Computed values

- hydroxylated hexagonal La2O3(0001) surface with 10.0 OH/nm², band of the bend of OH bonded to Hf and two La (the 4th highest in wavenumber of 4 such; one mode per cell) at the reacting site after the step O-HfCl3* + H2O → O-HfCl2(OH)* + HCl (earlier: HfCl4 binds at O-H and loses Cl as HCl), computational cell 1.2 nm² in area: GGA-PBEsol (remark: not checked against measurements; one of several forms of this termination; the product may have lower forms; less sure, as it couples to atoms that were held; rough, from few k-points) per-cell infrared absorption intensity summed over x and y in the surface plane 110 km/mol
- SiO2(101) (α-cristobalite, 4.9 single silanols/nm²), band of the scissor of OH2 bonded to Y (one mode per cell) at the reacting site after the step Y-O-H* + HfCl4 → Y-O-HfCl3* + HCl (earlier: YCp3 binds at O-H and loses Cp as CpH, then H2O replaces the grafted group's Cp with OH, releasing CpH (twice)), computational cell 1.6 nm² in area: GGA-PBEsol (remark: not checked against measurements; another conformer than in r2SCAN+rVV10; one OH had gained or lost an atom beforehand, which the equation doesn't show; the product may have lower forms; rough, from few k-points) per-cell infrared absorption intensity summed over x and y in the surface plane 78 km/mol
- (0001)-oriented β-Si3N4 with 6.0 NH2 and 6.0 NH surface species per nm², band of the bend of CH bonded to two C (mixed with the C-C stretch of CH bonded to two C; the highest in wavenumber of 9 such; one mode per cell) at the reacting site after the step N-H* + SiPh(OMe)3 → N-SiPh(OMe)2* + MeOH, computational cell 1.5 nm² in area: GGA-PBEsol (remark: not checked against measurements; the product may have lower forms) infrared intensity I⊥ (per cell, field perpendicular to the surface plane) 0.6 km/mol
- hydroxylated monoclinic HfO2(-111), with 2.3 terminal OH and 2.3 bridging OH per nm², band of the bend of OH bonded to two Hf (the 2nd highest in wavenumber of 6 such; one mode per cell) at the reacting site after the step O-H* + TaCl5 → O-TaCl4* + HCl, 1.3 nm² cell: rev-vdW-DF2 (remark: not checked against measurements; the product may have lower forms) infrared intensity I⊥ (per cell, field perpendicular to the surface plane) 2.6 km/mol
- pristine Ir(111) slab, band of the bend of IrH bonded to 9 Ir (2 modes per cell) at the reacting site after the step OH* → O* + H* (earlier: OH is adsorbed alone), computational cell 1.0 nm² in area: rev-vdW-DF2 (remark: not checked against measurements; the product may have lower forms) infrared intensity I⊥ (per cell, field perpendicular to the surface plane) 0.0 km/mol
- hydroxylated m-ZrO2(001) with 7.5 bridging OH/nm², band of the O-H stretch of OH bonded to Hf and two Zr (one mode per cell) at the reacting site after the step O-H* + HfCl4 → O-HfCl3* + HCl, computational cell 1.1 nm² in area: rev-vdW-DF2 (remark: not checked against measurements; the product may have lower forms) infrared intensity I⊥ (per cell, field perpendicular to the surface plane) 0.6 km/mol
- bare W(110), band of the antisymmetric deformation of CH3 bonded to Si and W (mixed with the umbrella of CH3 bonded to Si and W; the lower in wavenumber of 2 such; 2 modes per cell) at the reacting site after the step SiMe3(NMe2) → SiMe3* + NMe2*, 1.1 nm² cell: r²SCAN+rVV10 (remark: not checked against measurements; the product may have lower forms) infrared intensity I⊥ (per cell, field perpendicular to the surface plane) 0.3 km/mol
- pristine Mo(110) slab, band of the symmetric Mo-C stretch of CH bonded to two C and Mo (one mode per cell) at the reacting site after the step aniline → NHPh* + H* (aniline dissociates at a bond to H), computational cell 1.1 nm² in area: rev-vdW-DF2 (remark: not checked against measurements; the product may have lower forms) infrared intensity I⊥ (per cell, field perpendicular to the surface plane) 0.5 km/mol
- bare beta-Ga2O3 (010), band of the antisymmetric deformation of CH3 bonded to N (4 modes per cell) at the reacting site after the step SiMe3(NMe2) → SiMe3* + NMe2*, computational cell 1.4 nm² in area: rev-vdW-DF2 (remark: not checked against measurements; the product may have lower forms) infrared intensity I⊥ (per cell, field perpendicular to the surface plane) 6.9 km/mol
- pristine Ru(0001) slab, band of the symmetric C-H stretch of CH3 bonded to In (2 modes per cell) at the reacting site after the step InMe3 → InMe2* + Me*, computational cell 1.0 nm² in area: r²SCAN+rVV10 (remark: not checked against measurements; the product may have lower forms) infrared intensity I⊥ (per cell, field perpendicular to the surface plane) 14 km/mol
- a-InGaZnO4 terminated by OH at an areal density of 6.9 nm⁻², band of the O-H stretch of OH bonded to two Zn (one mode per cell) at the reacting site before the step O-H* + AlMe3 → O-AlMe2* + CH4, computational cell 1.2 nm² in area: r²SCAN+rVV10 (remark: not checked against measurements; one small patch, and a learned potential made the glass) infrared intensity I⊥ (per cell, field perpendicular to the surface plane) 13 km/mol
- bare Si(100), with buckled dimers (p(2×2)), band of the Si-Cl stretch of Cl bonded to Si (one mode per cell) at the reacting site after the step HfCl4 → HfCl3* + Cl*, 1.2 nm² cell: rev-vdW-DF2 (remark: not checked against measurements; the product may have lower forms) infrared intensity I⊥ (per cell, field perpendicular to the surface plane) 15 km/mol
- bare Ge(100), with buckled dimers (p(2×2)), band of the skeletal bend at N bonded to two C and Ge (mixed with the skeletal bend at Ge bonded to three Ge and N; one mode per cell) at the reacting site after the step Hf(NEtMe)4 → Hf(NEtMe)3* + NEtMe*, 1.3 nm² cell: rev-vdW-DF2 (remark: not checked against measurements; the product may have lower forms) infrared intensity I⊥ (per cell, field perpendicular to the surface plane) 0.3 km/mol
- bare TiN(100), band of the antisymmetric Si-C stretch of CH3 bonded to Si (mixed with the rock of CH3 bonded to Si; the lower in wavenumber of 2 such; 2 modes per cell) at the reacting site after the step SiMe3Cl → SiMe3* + Cl*, 1.2 nm² cell: r²SCAN+rVV10 (remark: not checked against measurements; the product may have lower forms) infrared intensity I⊥ (per cell, field perpendicular to the surface plane) 0.0 km/mol
- GaN(10-10) with 1 ML NH2 atop surface Ga and 1 ML H atop surface N (one per site), band of the rock of NH2 bonded to Ga and Hf (one mode per cell) at the reacting site after the step N-H* + HfCl4 → N-HfCl3* + HCl, computational cell 1.0 nm² in area: rev-vdW-DF2 (remark: not checked against measurements; the product may have lower forms) infrared intensity I⊥ (per cell, field perpendicular to the surface plane) 5.9 km/mol
- OH-terminated α-Al2O3(0001) with 15.3 bridging OH nm⁻², band of the symmetric Mo-F stretch of F bonded to Mo (mixed with the Al-O stretch of OH bonded to two Al; bend of OH bonded to two Al; one mode per cell) at the reacting site before the step O-H* + O-MoF5* → (O)2MoF4* + HF (earlier: MoF6 binds at O-H and loses F as HF), computational cell 1.4 nm² in area: GGA-PBEsol (remark: not checked against measurements; less sure, as it couples to atoms that were held) infrared intensity I⊥ (per cell, field perpendicular to the surface plane) 0.8 km/mol